DFT results

We ran r²SCAN with HSE06 band edges on N on Se's site in Ca3SeS2 (space group P-3m1) and found that its (+1/0) donor level above the valence band is 0.41 eV, its (+1/0) donor level below the conduction band is 2.70 eV, its (0/-1) acceptor level above the valence band is 1.16 eV and its (0/-1) acceptor level below the conduction band is 1.95 eV.

We ran HSE06 on tetragonal ordered Mg0.4Cd0.6Se(001) (space group I-4m2) (a half-occupied layer of Cd termination above Se and Cd, from the bulk band edges) and found that its electron affinity (EA) is 3.86 eV.